Relaxed structures from a DFT study of Mg on Hf's site next to interstitial H in HfZrO4 (Pc)

They can include metastable forms and reference structures, such as a clean host or a free molecule. Learned potentials proposed many of the starting structures, and made any amorphous part.

A periodic cell (HHf23MgO96Zr24, charge -3), relaxed in HSE06:
145
Lattice="-5.2731 -10.1022 5.0861 -5.25 5.0511 -10.1482 5.2808 -5.0511 -10.1641" pbc="T T T"
Zr -0.161 -1.192 -17.752
O -1.35 -4.827 -16.51
O -1.39 0.189 -16.489
O -0.692 -2.177 -15.9
Hf 0.163 -3.91 -15.233
Hf -2.422 -1.167 -15.201
Hf -4.883 -8.865 -15.131
Mg -2.398 -6.302 -15.129
O -3.865 -5.251 -13.986
O -1.165 0.188 -13.95
O -1.17 -4.839 -13.921
O -3.805 -0.16 -13.949
O -4.531 -2.858 -13.409
O 0.718 -2.867 -13.414
O -1.926 -2.171 -13.389
O -4.603 -7.963 -13.293
O -1.891 -7.211 -13.233
Zr -2.78 -8.938 -12.745
Zr -5.401 -6.194 -12.692
Zr -0.177 -6.246 -12.683
Zr -2.772 -3.932 -12.741
Zr 2.488 -3.876 -12.693
Zr -0.146 -1.201 -12.687
Zr -2.776 1.202 -12.667
O 3.849 -4.905 -11.463
O -4.026 -10.293 -11.378
O -1.387 -9.93 -11.41
O -4.027 -5.231 -11.415
O 1.224 -5.231 -11.41
O -1.406 -4.858 -11.39
O -4.041 -0.172 -11.404
O -1.422 0.185 -11.409
O -3.331 -2.862 -10.876
O 1.901 -2.861 -10.884
O -5.961 -2.197 -10.91
O -0.7 -2.183 -10.858
O -3.347 2.215 -10.861
O -3.327 -7.921 -10.828
O -5.959 -7.23 -10.843
O -0.665 -7.226 -10.793
Hf 2.83 -6.212 -10.156
Hf 0.179 -3.888 -10.156
Hf -2.416 -11.28 -10.12
Hf -5.048 -8.917 -10.143
Hf 0.196 -8.946 -10.108
Hf -2.427 -6.256 -10.147
Hf -5.061 -3.858 -10.142
Hf -2.455 -1.187 -10.149
Hf -5.077 1.173 -10.115
O -3.801 -10.288 -8.86
O -1.148 -9.956 -8.851
O -3.804 -5.235 -8.884
O 1.445 -5.219 -8.889
O -6.423 -4.897 -8.902
O -1.182 -4.874 -8.867
O 4.058 -4.834 -8.909
O -3.806 -0.187 -8.88
O -6.446 0.15 -8.895
O -1.186 0.17 -8.891
O 0.732 -7.886 -8.366
O 3.344 -7.226 -8.35
O 0.717 -2.869 -8.351
O -7.139 -2.223 -8.444
O -1.894 -12.309 -8.306
O -4.552 -7.927 -8.319
O -7.193 -7.232 -8.332
O -1.923 -7.238 -8.319
O -4.537 -2.869 -8.341
O -1.914 -2.192 -8.346
O -4.596 2.102 -8.273
Zr -2.752 -8.948 -7.594
Zr 2.497 -8.941 -7.565
Zr -5.418 -6.235 -7.611
Zr -0.136 -6.242 -7.612
Zr -2.785 -3.872 -7.611
Zr 2.502 -3.866 -7.622
Zr -8.08 -3.793 -7.607
Zr -5.463 -1.188 -7.553
Zr -0.152 -1.19 -7.629
Zr -2.798 1.192 -7.595
Zr -0.04 -11.42 -7.446
O 1.09 -10.064 -6.439
O -6.691 -4.853 -6.35
O -1.408 0.159 -6.355
O -4.074 -10.278 -6.327
O -1.47 -9.966 -6.303
O -9.276 -5.189 -6.304
O -4.053 -5.233 -6.337
O 1.22 -5.215 -6.34
O -1.415 -4.86 -6.331
O -4.028 -0.218 -6.32
O -8.904 -2.52 -6.213
O -3.353 -7.908 -5.786
O 1.921 -7.854 -5.775
O -6.001 -7.238 -5.806
O -0.726 -7.239 -5.814
O -3.345 -2.868 -5.793
O 1.929 -2.86 -5.782
O -6.03 -2.254 -5.84
O -0.711 -2.198 -5.81
O -3.34 2.178 -5.769
O -0.777 -12.328 -5.686
Hf -2.49 -11.293 -5.051
Hf -5.105 -8.917 -5.078
Hf 0.171 -8.916 -5.062
Hf -7.729 -6.183 -5.051
Hf -2.455 -6.221 -5.076
Hf -5.107 -3.856 -5.082
Hf 0.188 -3.864 -5.071
Hf -2.454 -1.178 -5.072
H -8.238 -3.704 -4.537
O -3.857 -10.278 -3.804
O -1.23 -9.898 -3.802
O -3.809 -5.234 -3.799
O -6.422 -4.931 -3.792
O -1.183 -4.873 -3.813
O -3.825 -0.184 -3.804
O -1.183 0.164 -3.835
O -9.21 -5.461 -3.719
O -4.56 -7.924 -3.284
O -7.192 -7.261 -3.274
O -1.918 -7.23 -3.285
O -4.556 -2.868 -3.287
O 0.699 -2.859 -3.258
O -1.913 -2.185 -3.272
O -1.963 -12.237 -3.205
Zr -2.785 -8.917 -2.553
Zr -5.413 -6.25 -2.512
Zr -0.147 -6.232 -2.536
Zr -2.798 -3.855 -2.53
Zr -0.155 -1.161 -2.513
O -4.03 -10.307 -1.271
O -1.405 -9.909 -1.269
O -4.048 -5.235 -1.256
O -1.415 -4.864 -1.271
O -3.357 -7.902 -0.791
O -6.01 -7.28 -0.759
O -3.341 -2.854 -0.74
O -0.709 -2.194 -0.711
Hf -2.439 -11.275 0.006
Hf -5.091 -8.949 -0.041
Hf -2.458 -6.221 -0.016
O -3.828 -10.276 1.277
O -3.774 -5.222 1.264
O -4.567 -7.905 1.63

A periodic cell (HHf23MgO96Zr24, charge -2, net moment 1 μB), relaxed in HSE06:
145
Lattice="-5.2731 -10.1022 5.0861 -5.25 5.0511 -10.1482 5.2808 -5.0511 -10.1641" pbc="T T T"
Zr -0.15 -1.205 -17.747
O -1.335 -4.806 -16.508
O -1.396 0.189 -16.489
O -0.685 -2.166 -15.896
Hf 0.181 -3.897 -15.235
Hf -2.429 -1.173 -15.209
Mg -2.332 -6.122 -15.107
O -3.841 -5.216 -13.975
O -3.808 -0.156 -13.955
O -1.178 0.196 -13.952
O -1.164 -4.803 -13.92
O -4.595 -7.953 -13.405
O 0.725 -2.859 -13.41
O -4.535 -2.849 -13.423
O -1.929 -2.154 -13.391
O -1.875 -7.211 -13.313
Zr -2.785 -8.93 -12.742
Zr -5.372 -6.217 -12.713
Zr -0.19 -6.246 -12.698
Zr -2.771 -3.904 -12.724
Zr 2.483 -3.867 -12.691
Zr -0.149 -1.19 -12.69
Zr -2.773 1.2 -12.673
O -4.032 -10.295 -11.389
O -1.368 -9.931 -11.42
O -4.027 -5.228 -11.416
O 1.229 -5.234 -11.412
O -1.405 -4.857 -11.392
O 3.85 -4.886 -11.414
O -4.033 -0.175 -11.408
O -1.415 0.19 -11.402
O -5.973 -7.239 -10.872
O -3.337 -2.857 -10.871
O 1.924 -2.861 -10.878
O -5.967 -2.196 -10.894
O -0.699 -2.186 -10.863
O -3.358 2.218 -10.873
O -3.36 -7.895 -10.849
O -0.685 -7.226 -10.819
Hf -2.447 -11.269 -10.158
Hf -5.064 -8.919 -10.152
Hf 0.193 -8.932 -10.157
Hf -2.441 -6.244 -10.151
Hf 0.179 -3.889 -10.157
Hf 2.802 -6.241 -10.147
Hf -5.056 -3.861 -10.148
Hf -2.448 -1.184 -10.145
Hf -5.078 1.168 -10.121
O -3.817 -10.277 -8.871
O -1.193 -9.914 -8.883
O -3.823 -5.235 -8.885
O 1.432 -5.228 -8.884
O -6.452 -4.873 -8.893
O -1.189 -4.869 -8.869
O 4.031 -4.868 -8.885
O -3.812 -0.184 -8.885
O -6.469 0.154 -8.892
O -1.183 0.171 -8.879
O -1.925 -12.288 -8.351
O 0.714 -7.912 -8.368
O -7.173 -2.203 -8.383
O -4.567 -7.92 -8.323
O -7.194 -7.221 -8.341
O -1.937 -7.225 -8.321
O 3.335 -7.242 -8.34
O -4.542 -2.871 -8.341
O 0.714 -2.868 -8.348
O -1.916 -2.183 -8.336
O -4.585 2.117 -8.29
Zr -8.028 -3.875 -7.668
Zr -0.148 -11.275 -7.609
Zr 2.488 -8.961 -7.578
Zr -2.789 -8.92 -7.6
Zr -0.146 -6.252 -7.61
Zr -5.418 -6.235 -7.599
Zr -2.783 -3.87 -7.609
Zr 2.481 -3.866 -7.616
Zr -0.145 -1.186 -7.613
Zr -2.79 1.178 -7.598
Zr -5.451 -1.192 -7.545
O 1.131 -10.178 -6.426
O -4.066 -10.277 -6.327
O -1.456 -9.944 -6.337
O -9.303 -5.17 -6.319
O -4.051 -5.229 -6.337
O 1.218 -5.225 -6.338
O -6.699 -4.851 -6.341
O -1.409 -4.867 -6.331
O -4.006 -0.208 -6.326
O -1.391 0.185 -6.329
O -0.699 -12.313 -5.801
O -3.361 -7.904 -5.788
O 1.924 -7.884 -5.793
O -0.722 -7.252 -5.807
O -5.997 -7.242 -5.802
O -3.309 -2.875 -5.78
O 1.918 -2.856 -5.804
O -8.563 -2.752 -5.817
O -5.942 -2.211 -5.814
O -0.702 -2.188 -5.801
O -3.343 2.19 -5.793
H -8.026 -3.259 -5.159
Hf -2.459 -11.288 -5.068
Hf -5.099 -8.921 -5.066
Hf 0.197 -8.943 -5.076
Hf -2.448 -6.228 -5.074
Hf 0.181 -3.871 -5.073
Hf -5.081 -3.844 -5.067
Hf -2.445 -1.173 -5.065
Hf 0.155 -13.991 -5.015
Hf -7.733 -6.196 -5.044
O -3.831 -10.283 -3.807
O -1.212 -9.916 -3.818
O -9.203 -5.401 -3.756
O -3.809 -5.24 -3.804
O -6.431 -4.919 -3.812
O -1.186 -4.875 -3.811
O -3.821 -0.174 -3.806
O -1.183 0.175 -3.797
O -1.933 -12.276 -3.265
O -4.559 -7.93 -3.261
O -7.193 -7.251 -3.258
O -1.927 -7.23 -3.266
O -4.538 -2.877 -3.265
O 0.701 -2.86 -3.264
O -1.912 -2.178 -3.259
Zr -2.782 -8.921 -2.537
Zr -5.414 -6.239 -2.519
Zr -0.143 -6.234 -2.536
Zr -2.786 -3.868 -2.54
Zr -0.153 -1.178 -2.506
O -4.038 -10.287 -1.262
O -1.402 -9.916 -1.274
O -4.027 -5.244 -1.269
O -1.403 -4.86 -1.266
O -3.351 -7.919 -0.718
O -5.983 -7.252 -0.708
O -3.348 -2.87 -0.73
O -0.719 -2.189 -0.702
Hf -2.44 -11.285 -0.016
Hf -5.09 -8.928 0.011
Hf -2.449 -6.219 -0.009
O -3.836 -5.246 1.248
O -3.831 -10.291 1.262
O -4.558 -7.926 1.825

A periodic cell (HHf23MgO96Zr24, charge -1), relaxed in HSE06:
145
Lattice="-5.2731 -10.1022 5.0861 -5.25 5.0511 -10.1482 5.2808 -5.0511 -10.1641" pbc="T T T"
Zr -0.134 -1.2 -17.744
O -1.333 -4.809 -16.502
O -1.398 0.19 -16.488
O -0.683 -2.165 -15.925
Hf 0.176 -3.9 -15.235
Hf -2.433 -1.176 -15.215
Mg -2.369 -6.099 -15.107
O -3.845 -5.212 -13.963
O -3.81 -0.162 -13.96
O -1.179 0.19 -13.954
O -1.166 -4.824 -13.918
O -4.567 -7.947 -13.387
O 0.729 -2.86 -13.418
O -4.535 -2.85 -13.422
O -1.92 -2.164 -13.405
O -1.897 -7.245 -13.322
Zr -2.769 -8.891 -12.66
Zr -5.371 -6.213 -12.716
Zr -0.176 -6.238 -12.699
Zr -2.771 -3.898 -12.717
Zr 2.482 -3.869 -12.693
Zr -0.146 -1.193 -12.687
Zr -2.773 1.19 -12.683
O -4.037 -10.289 -11.401
O -1.395 -9.927 -11.415
O -4.021 -5.237 -11.408
O 1.226 -5.237 -11.417
O -1.402 -4.862 -11.394
O 3.848 -4.877 -11.406
O -4.034 -0.179 -11.411
O -1.411 0.191 -11.404
O -5.962 -7.241 -10.871
O -3.337 -2.857 -10.872
O 1.934 -2.86 -10.882
O -5.97 -2.197 -10.888
O -0.699 -2.187 -10.866
O -3.353 2.208 -10.885
O -3.335 -7.92 -10.834
O -0.692 -7.235 -10.838
Hf 0.187 -3.884 -10.156
Hf -2.448 -11.285 -10.145
Hf -5.08 -8.926 -10.143
Hf 0.2 -8.925 -10.148
Hf -2.434 -6.229 -10.142
Hf 2.81 -6.249 -10.141
Hf -5.055 -3.86 -10.148
Hf -2.447 -1.181 -10.144
Hf -5.08 1.161 -10.131
O -3.819 -10.278 -8.877
O -1.19 -9.914 -8.887
O -3.822 -5.232 -8.881
O 1.451 -5.221 -8.887
O -6.456 -4.873 -8.89
O -1.182 -4.874 -8.875
O 4.075 -4.887 -8.882
O -3.811 -0.164 -8.884
O -6.457 0.152 -8.884
O -1.181 0.177 -8.878
O 0.722 -7.91 -8.367
O 0.718 -2.865 -8.351
O -7.184 -2.208 -8.367
O -1.918 -12.29 -8.349
O -4.565 -7.92 -8.327
O -7.19 -7.225 -8.344
O -1.93 -7.226 -8.324
O 3.347 -7.242 -8.336
O -4.545 -2.868 -8.341
O -1.916 -2.18 -8.339
O -4.55 2.183 -8.339
Zr -8.037 -3.901 -7.688
Zr -0.138 -11.263 -7.614
Zr 2.497 -8.96 -7.575
Zr -2.786 -8.92 -7.603
Zr -0.142 -6.252 -7.605
Zr -5.414 -6.237 -7.6
Zr -2.78 -3.866 -7.609
Zr 2.485 -3.863 -7.613
Zr -0.142 -1.186 -7.613
Zr -2.783 1.178 -7.602
Zr -5.457 -1.202 -7.536
O 1.154 -10.202 -6.41
O -4.057 -10.281 -6.33
O -1.443 -9.943 -6.342
O -9.32 -5.187 -6.334
O -4.047 -5.23 -6.337
O 1.219 -5.226 -6.34
O -6.712 -4.861 -6.337
O -1.409 -4.866 -6.332
O -4.011 -0.202 -6.33
O -1.394 0.191 -6.33
O -0.667 -12.3 -5.792
O -3.356 -7.907 -5.791
O 1.924 -7.889 -5.796
O -0.719 -7.251 -5.805
O -5.985 -7.238 -5.795
O -3.315 -2.865 -5.789
O 1.918 -2.855 -5.812
O -5.971 -2.232 -5.802
O -0.704 -2.186 -5.802
O -3.35 2.192 -5.805
O -8.536 -2.835 -5.718
H -7.732 -3.216 -5.345
Hf -2.453 -11.282 -5.07
Hf -5.089 -8.925 -5.065
Hf 0.199 -8.945 -5.076
Hf -7.724 -6.233 -5.057
Hf -2.445 -6.232 -5.074
Hf 0.178 -3.873 -5.075
Hf -5.059 -3.85 -5.064
Hf -2.444 -1.17 -5.067
Hf 0.138 -13.997 -5.038
O -3.826 -10.28 -3.809
O -1.212 -9.915 -3.819
O -9.089 -5.222 -3.804
O -3.817 -5.239 -3.803
O -6.458 -4.863 -3.816
O -1.19 -4.874 -3.81
O -3.826 -0.176 -3.808
O -1.188 0.177 -3.797
O -1.919 -12.287 -3.276
O -4.562 -7.921 -3.257
O -7.191 -7.233 -3.265
O -1.929 -7.228 -3.265
O -4.538 -2.869 -3.266
O 0.703 -2.865 -3.27
O -1.918 -2.18 -3.263
Zr -2.783 -8.917 -2.533
Zr -5.422 -6.225 -2.533
Zr -0.146 -6.238 -2.537
Zr -2.785 -3.87 -2.535
Zr -0.158 -1.189 -2.517
O -4.041 -10.282 -1.266
O -1.401 -9.919 -1.274
O -4.042 -5.238 -1.267
O -1.409 -4.863 -1.261
O -3.351 -7.92 -0.707
O -5.982 -7.243 -0.713
O -3.345 -2.869 -0.726
O -0.718 -2.192 -0.711
Hf -2.438 -11.29 -0.021
Hf -5.094 -8.924 0.008
Hf -2.45 -6.224 -0.002
O -3.835 -10.298 1.248
O -3.833 -5.243 1.254
O -4.555 -7.933 1.844

A periodic cell (HHf23MgO96Zr24, net moment 1 μB), relaxed in HSE06:
145
Lattice="-5.2731 -10.1022 5.0861 -5.25 5.0511 -10.1482 5.2808 -5.0511 -10.1641" pbc="T T T"
Zr -0.157 -1.228 -17.746
O -1.307 -4.774 -16.546
O -1.399 0.185 -16.486
O -0.68 -2.163 -15.921
Mg -2.349 -6.059 -15.329
Hf 0.185 -3.898 -15.238
Hf -2.435 -1.177 -15.217
O -3.818 -0.172 -13.961
O -1.183 0.187 -13.953
O -3.79 -5.283 -13.94
O -1.153 -4.863 -13.94
O -4.539 -7.963 -13.376
O -4.532 -2.877 -13.43
O 0.737 -2.861 -13.415
O -1.911 -2.171 -13.413
O -2.003 -7.192 -13.292
H -2.769 -6.588 -13.295
Zr -5.401 -6.228 -12.698
Zr -0.106 -6.179 -12.679
Zr -2.761 -3.882 -12.714
Zr 2.5 -3.857 -12.69
Zr -0.14 -1.189 -12.688
Zr -2.776 1.184 -12.687
Zr -2.82 -9.033 -12.636
O -4.036 -10.302 -11.407
O -1.405 -9.946 -11.402
O -4.02 -5.252 -11.408
O 1.233 -5.217 -11.412
O -1.398 -4.866 -11.407
O 3.851 -4.876 -11.402
O -4.037 -0.182 -11.416
O -1.409 0.19 -11.406
O -5.972 -7.248 -10.869
O -0.693 -7.233 -10.863
O -3.333 -2.861 -10.884
O 1.953 -2.855 -10.876
O -5.971 -2.201 -10.904
O -0.695 -2.186 -10.869
O -3.356 2.21 -10.892
O -3.335 -7.936 -10.848
Hf 0.191 -8.916 -10.154
Hf -5.054 -3.867 -10.153
Hf -2.438 -11.306 -10.124
Hf -5.083 -8.923 -10.135
Hf -2.434 -6.239 -10.141
Hf 2.81 -6.246 -10.144
Hf 0.186 -3.866 -10.139
Hf -2.447 -1.182 -10.147
Hf -5.08 1.163 -10.145
O -3.818 -10.281 -8.879
O -1.185 -9.915 -8.885
O -3.818 -5.233 -8.881
O 1.447 -5.224 -8.887
O -6.449 -4.873 -8.887
O -1.183 -4.876 -8.88
O 4.063 -4.889 -8.875
O -3.812 -0.169 -8.888
O -6.459 0.156 -8.912
O -1.181 0.178 -8.879
O 0.722 -7.91 -8.373
O -4.542 -2.865 -8.356
O -7.178 -2.197 -8.388
O -1.901 -12.286 -8.339
O -4.562 -7.922 -8.333
O -7.19 -7.229 -8.337
O -1.925 -7.234 -8.335
O 3.344 -7.242 -8.346
O 0.72 -2.862 -8.348
O -1.915 -2.183 -8.344
O -4.556 2.164 -8.334
Zr -8.02 -3.88 -7.672
Zr -0.121 -11.257 -7.624
Zr 2.494 -8.95 -7.604
Zr -2.78 -8.923 -7.603
Zr -0.147 -6.25 -7.606
Zr -5.41 -6.239 -7.603
Zr -2.789 -3.865 -7.606
Zr 2.48 -3.87 -7.606
Zr -5.44 -1.188 -7.576
Zr -0.147 -1.183 -7.61
Zr -2.779 1.176 -7.603
O 1.197 -10.224 -6.4
O -4.047 -10.283 -6.331
O -1.422 -9.948 -6.341
O -9.314 -5.174 -6.319
O -4.064 -5.22 -6.34
O 1.215 -5.23 -6.341
O -6.716 -4.859 -6.331
O -1.419 -4.878 -6.338
O -4.009 -0.207 -6.328
O -1.392 0.188 -6.329
O -0.627 -12.308 -5.797
O -3.359 -7.905 -5.802
O 1.929 -7.898 -5.803
O -0.72 -7.266 -5.805
O -5.986 -7.234 -5.787
O -3.352 -2.859 -5.784
O 1.912 -2.857 -5.808
O -8.621 -2.742 -5.798
O -6.026 -2.221 -5.846
O -0.72 -2.197 -5.808
O -3.344 2.186 -5.8
Hf -2.447 -11.273 -5.066
Hf -5.087 -8.926 -5.068
Hf 0.209 -8.945 -5.079
Hf -7.724 -6.235 -5.07
Hf -2.459 -6.228 -5.075
Hf 0.172 -3.877 -5.076
Hf -5.116 -3.836 -5.086
Hf -2.445 -1.175 -5.072
Hf 0.129 -14.016 -5.027
O -3.816 -10.279 -3.81
O -1.191 -9.924 -3.816
O -9.124 -5.269 -3.797
O -3.848 -5.225 -3.812
O -1.203 -4.876 -3.819
O -6.504 -4.834 -3.791
O -3.812 -0.169 -3.798
O -1.18 0.174 -3.794
O -1.91 -12.298 -3.283
O -4.563 -7.92 -3.262
O -7.197 -7.225 -3.262
O -1.933 -7.229 -3.273
O 0.696 -2.864 -3.274
O -4.623 -2.849 -3.272
O -1.937 -2.18 -3.259
Zr -2.782 -8.914 -2.528
Zr -5.423 -6.233 -2.535
Zr -0.153 -6.242 -2.547
Zr -2.806 -3.869 -2.546
Zr -0.155 -1.188 -2.514
O -4.043 -10.288 -1.26
O -1.406 -9.928 -1.272
O -4.054 -5.229 -1.273
O -1.419 -4.861 -1.286
O -3.353 -7.919 -0.721
O -5.977 -7.249 -0.712
O -3.357 -2.855 -0.744
O -0.718 -2.187 -0.708
Hf -2.449 -11.29 -0.006
Hf -5.088 -8.93 0.011
Hf -2.452 -6.223 -0.019
O -3.833 -5.238 1.246
O -3.826 -10.287 1.265
O -4.544 -7.922 1.835

A periodic cell (HHf23MgO96Zr24, charge +2, net moment 1 μB), relaxed in HSE06:
145
Lattice="-5.2731 -10.1022 5.0861 -5.25 5.0511 -10.1482 5.2808 -5.0511 -10.1641" pbc="T T T"
Zr -0.114 -1.146 -17.786
O -1.359 -4.818 -16.487
O -1.37 0.206 -16.487
O -0.687 -2.163 -15.942
Hf -2.362 -6.124 -15.19
Hf 0.218 -3.848 -15.229
Hf -2.434 -1.192 -15.228
O -3.818 -0.199 -13.963
O -1.191 0.18 -13.971
O -3.886 -5.327 -13.908
O -1.206 -4.87 -13.946
O -1.922 -7.301 -13.492
O -4.561 -2.9 -13.415
O 0.73 -2.866 -13.417
O -1.92 -2.182 -13.413
Zr -2.594 -9.073 -12.749
Zr -0.14 -6.249 -12.677
Zr 2.501 -3.905 -12.706
Zr -2.802 -3.839 -12.664
Zr -0.136 -1.187 -12.688
Zr -2.793 1.179 -12.673
Zr -5.509 -6.079 -12.522
O -4.272 -7.86 -12.259
O 3.82 -4.942 -11.482
O -3.965 -10.315 -11.395
O -1.359 -9.939 -11.397
O 1.207 -5.22 -11.425
O -1.394 -4.832 -11.414
O -4.035 -0.186 -11.414
O -1.388 0.187 -11.426
O -4.023 -5.189 -11.335
O -3.435 -7.829 -11.081
O -0.79 -7.26 -10.9
O 2.013 -2.867 -10.863
O -3.336 -2.834 -10.869
O -5.975 -2.185 -10.863
O -0.679 -2.174 -10.877
O -3.327 2.152 -10.845
O -5.995 -7.165 -10.688
Hf -5.138 -8.968 -10.153
Hf 0.203 -8.903 -10.159
Hf 2.833 -6.219 -10.153
Hf 0.225 -3.844 -10.159
Hf -2.45 -11.299 -10.129
Hf -2.401 -6.083 -10.107
Hf -5.072 -3.816 -10.072
Hf -2.435 -1.154 -10.145
Hf -5.075 1.176 -10.136
O -3.826 -10.255 -8.885
O -1.199 -9.905 -8.896
O 1.43 -5.243 -8.897
O -6.465 -4.865 -8.852
O -1.173 -4.853 -8.896
O 4.063 -4.887 -8.886
O -3.823 -0.173 -8.878
O -6.467 0.18 -8.87
O -1.186 0.189 -8.891
O -3.802 -5.188 -8.837
O -4.525 -7.906 -8.389
O -1.921 -7.239 -8.405
O 0.788 -2.841 -8.378
O -1.901 -2.184 -8.358
O -1.896 -12.279 -8.292
O 0.715 -7.932 -8.335
O -7.219 -7.209 -8.268
O 3.351 -7.242 -8.336
O -4.542 -2.843 -8.312
O -7.186 -2.194 -8.332
O -4.544 2.211 -8.342
Zr -0.13 -11.261 -7.7
Zr 2.511 -3.899 -7.651
Zr -2.774 -8.915 -7.595
Zr 2.499 -8.902 -7.62
Zr -5.408 -6.253 -7.602
Zr -0.142 -6.242 -7.612
Zr -8.041 -3.936 -7.647
Zr -2.771 -3.833 -7.561
Zr -5.424 -1.163 -7.595
Zr -0.15 -1.185 -7.613
Zr -2.779 1.192 -7.611
O -9.232 -5.322 -6.392
O 1.249 -5.262 -6.354
O 1.243 -10.377 -6.306
O -4.029 -10.291 -6.334
O -1.388 -10.006 -6.328
O -4.046 -5.235 -6.317
O -1.398 -4.892 -6.344
O -6.682 -4.816 -6.298
O -4.038 -0.181 -6.332
O -1.397 0.184 -6.349
O 1.921 -7.96 -5.773
O -3.35 -7.913 -5.813
O -0.73 -7.285 -5.83
O -5.983 -7.235 -5.8
O 1.925 -2.878 -5.82
O -3.367 -2.85 -5.787
O -6.026 -2.184 -5.79
O -0.727 -2.217 -5.833
O -3.329 2.167 -5.764
O -0.544 -12.356 -5.683
O -8.65 -2.858 -5.695
H 0.151 -11.847 -5.254
Mg 0.089 -14.301 -5.199
Hf -5.098 -8.928 -5.091
Hf 0.171 -8.929 -5.069
Hf -7.742 -6.233 -5.088
Hf -2.457 -6.224 -5.067
Hf -5.077 -3.872 -5.067
Hf 0.193 -3.884 -5.081
Hf -2.447 -1.167 -5.074
Hf -2.478 -11.27 -5.024
O -3.829 -10.292 -3.809
O -1.244 -9.882 -3.795
O -3.811 -5.226 -3.795
O -9.09 -5.117 -3.815
O -6.405 -4.934 -3.809
O -1.187 -4.88 -3.817
O -3.849 -0.196 -3.806
O -1.207 0.181 -3.828
O -4.562 -7.938 -3.282
O -1.933 -7.221 -3.264
O 0.71 -2.873 -3.293
O -1.932 -2.195 -3.293
O -1.768 -12.304 -3.224
O -7.205 -7.207 -3.222
O -4.579 -2.88 -3.246
Zr -2.816 -8.889 -2.532
Zr -5.377 -6.275 -2.503
Zr -0.16 -6.224 -2.532
Zr -2.778 -3.863 -2.528
Zr -0.16 -1.188 -2.53
O -4.05 -10.284 -1.269
O -1.413 -4.871 -1.26
O -1.43 -9.888 -1.228
O -4.038 -5.228 -1.242
O -3.373 -7.895 -0.734
O -5.981 -7.24 -0.681
O -3.381 -2.837 -0.723
O -0.721 -2.208 -0.721
Hf -2.5 -11.318 0.046
Hf -5.099 -8.94 0.003
Hf -2.454 -6.231 0.013
O -3.863 -10.27 1.242
O -3.851 -5.228 1.281
O -4.547 -7.926 1.849
